## AlGaSmLaO6 in No. 7
r²SCAN results
shear modulus: 105 GPa
Young's modulus: 266 GPa

## Al3Cr2SiC in No. 227
PBEsol results
shear modulus: 32 GPa
Young's modulus: 89 GPa

## W2C in No. 60
r²SCAN results
shear modulus: 176 GPa
Young's modulus: 453 GPa
measured: W2C (L'3 type, hexagonal, P63/mmc): Young's modulus = 419.72 GPa

## Na2LuBiTe4 in R-3m
r2SCAN+rVV10 results
shear modulus: 21 GPa
Young's modulus: 53 GPa